Computed values

Formula & Space group & System & Method & Zn-O bond length (most elongated bond of this type) under a tensile strain of 0% [angstrom] & Zn-O bond length (most elongated bond of this type) under a tensile strain of 1% [angstrom] & Zn-O bond length (most elongated bond of this type) under a tensile strain of 2.5% [angstrom] & Zn-O bond length (most elongated bond of this type) under a tensile strain of 5% [angstrom] & Zn-O bond length (most elongated bond of this type) under a tensile strain of 7.5% [angstrom] & Zn-O bond length (most elongated bond of this type) under a tensile strain of 10% [angstrom] \\
\hline
ZnO & P6$_3$mc & wurtzite structure, under a constant hydrostatic pressure of 4 GPa, in tension along [0001], other stresses relaxed, stress and strain counted from the hydrostatic state & r²SCAN & 1.965 & 1.966 & 1.968 & 1.974 & 1.985 & 2.006 \\